DFT results

DFT (r2SCAN) predicts that ZrV (P4/nmm) has a reflectivity at 450 nm of 53 %, a reflectivity at 550 nm of 52 %, a reflectivity at 633 nm of 56 % and a reflectivity at 650 nm of 55 %.
DFT (r2SCAN) gives Y4Ni3Ge (Pmm2) a reflectivity at 450 nm of 50 %, a reflectivity at 550 nm of 56 %, a reflectivity at 633 nm of 58 % and a reflectivity at 650 nm of 58 %.
r2SCAN+rVV10 predicts that Sr2Al2Br (R-3m) has a reflectivity at 450 nm of 36 %, a reflectivity at 550 nm of 45 %, a reflectivity at 633 nm of 48 % and a reflectivity at 650 nm of 47 %.
DFT (r2SCAN) predicts that RhTe (P63/mmc) has a reflectivity at 450 nm of 46 %, a reflectivity at 550 nm of 60 %, a reflectivity at 633 nm of 62 % and a reflectivity at 650 nm of 62 %.
r2SCAN+rVV10 gives Y6Ge2SiTe3 (C2/m) a reflectivity at 450 nm of 34 %, a reflectivity at 550 nm of 35 %, a reflectivity at 633 nm of 39 % and a reflectivity at 650 nm of 39 %.
DFT (r2SCAN) predicts that Ca3Y3Si4 (Amm2) has a reflectivity at 450 nm of 46 %, a reflectivity at 550 nm of 44 %, a reflectivity at 633 nm of 43 % and a reflectivity at 650 nm of 43 %.
DFT (r2SCAN) predicts that CoRuZnGa (I-4m2) has a reflectivity at 450 nm of 47 %, a reflectivity at 550 nm of 54 %, a reflectivity at 633 nm of 60 % and a reflectivity at 650 nm of 61 %.
r2SCAN+rVV10 predicts that LuTe3 (Cmcm) has a reflectivity at 450 nm of 26 %, a reflectivity at 550 nm of 51 %, a reflectivity at 633 nm of 65 % and a reflectivity at 650 nm of 66 %.
DFT (r2SCAN) gives WFeAl (I4mm) a reflectivity at 450 nm of 52 %, a reflectivity at 550 nm of 50 %, a reflectivity at 633 nm of 52 % and a reflectivity at 650 nm of 53 %.
r2SCAN+rVV10 predicts that Sc3SbTe2 (C2/c) has a reflectivity at 450 nm of 33 %, a reflectivity at 550 nm of 29 %, a reflectivity at 633 nm of 28 % and a reflectivity at 650 nm of 28 %.
DFT (r2SCAN) gives Ti5NbRh4 (P4/mmm) a reflectivity at 450 nm of 47 %, a reflectivity at 550 nm of 48 %, a reflectivity at 633 nm of 50 % and a reflectivity at 650 nm of 52 %.
r2SCAN+rVV10 gives Sr2SnBiN (P4/mmm) a reflectivity at 450 nm of 48 %, a reflectivity at 550 nm of 50 %, a reflectivity at 633 nm of 57 % and a reflectivity at 650 nm of 58 %.
DFT (r2SCAN) gives Ag3In3Ga8 (Immm) a reflectivity at 450 nm of 81 %, a reflectivity at 550 nm of 81 %, a reflectivity at 633 nm of 81 % and a reflectivity at 650 nm of 81 %.
DFT (r2SCAN) gives Rh2Zn2Ga (P4/mbm) a reflectivity at 450 nm of 44 %, a reflectivity at 550 nm of 48 %, a reflectivity at 633 nm of 53 % and a reflectivity at 650 nm of 56 %.
DFT (r2SCAN) gives Hf4ZnP (I422) a reflectivity at 450 nm of 45 %, a reflectivity at 550 nm of 43 %, a reflectivity at 633 nm of 46 % and a reflectivity at 650 nm of 48 %.
DFT (r2SCAN) predicts that Ti4Mo2C3P3 (C2/c) has a reflectivity at 450 nm of 48 %, a reflectivity at 550 nm of 50 %, a reflectivity at 633 nm of 52 % and a reflectivity at 650 nm of 53 %.